the reaction SiH3N(CH3)2* → SiH2N(CH3)2* + H* on Si-terminated CoSi2(111) precovered with 0.7 iPr-dad per nm², 1.49 nm² cell, iPr-dad: 1,4-diisopropyl-1,4-diazabutadiene | RPBE//rev-vdW-DF2 (remark: any barrier to entering the layer is left out; the saddle is mainly another motion than the bond's breaking) | ETS − E(gas-phase reactant) 0.75 eV
amorphous oxide with a metal composition of In:Ga:Zn = 5:1:6, O atom (bonded to 1 In, 1 Ga and 1 Zn; 2.84 Å from the defect) at an O vacancy with one H 2.7 Å away (charge -1; as H on metal; the missing O was bonded to 1 In, 1 Ga and 1 Zn; the metals nearest to the vacant site are Ga at 1.6 Å, Zn at 1.7 Å, In at 2.3 Å, Zn at 3.2 Å and Zn at 3.7 Å) | HSE06 on r²SCAN geometries (remark: such values missed their lab check; a learned potential made the glass; it may ionize in a larger cell; metals trap two of the electrons, and in HSE06 such forms are almost never as stable as charge +1) | C_Q(¹⁷O) -3.74 MHz
MgAl2O4 glass, one triplet O2 molecule, at one cell's bottleneck, centred 1.03 Å from the nearest atom of the undisturbed glass, closest contact O to Al 1.90 Å | r²SCAN+rVV10 (remark: not checked against measurements; a learned potential made the glass; bonds of the glass change; the search can miss sites where the gas takes an electron or reacts; for the intact gas, which may also react with the glass; the gas reacts beyond the saddle; the barrier is only a lower bound for its path; the gas is partly an ion, which semilocal DFT favours; some of the gas's spin passes to the glass; a lower path may be missing) | activation energy of permeability (peak of the lowest-barrier path across the glass, gas-phase reference) 3.11 eV | migration barrier from the lowest-energy site to the highest saddle point on the most favorable path through the glass 2.48 eV | zero-point contribution to the permeation barrier 0.05 eV
3C-gallium phosphide, interstitial hydrogen paired with magnesium replacing gallium (H_i–Mg_Ga), charge -1, spin 1/2, about Cs symmetry, nucleus: P with 4 Ga at 2.35 to 2.37 Å, 2.37 Å from the atom with the most spin | HSE06 (remark: this charge is never the stable one; the isotropic part lacks core polarization) | isotropic ³¹P hyperfine coupling constant 178 MHz | b(³¹P) (A∥ = a + 2b) 15.9 MHz